At the LAK level, the (11-20) surface of MgCdS2 (R-3m) (15.2 Å film) shows a calculated electronic band gap of 1.48 eV.
At the vdW-DF-C09 level, a sheet of InVSe4 (Pmn21) (2 layers) shows a D(E) averaged from about 0.2 eV below to about 0.2 eV above EF of 0.474 states/eV per atom.
According to PBEsol, the (100) surface of PtNi3 (C2/m) (12.7 Å film) has a total magnetic moment per atom of 0.63 μB/atom.
According to HSEsol, the (0001) face of geikielite (MgO3Ti) (R-3) (14.0 Å film) has an ionisation energy of 5.22 eV.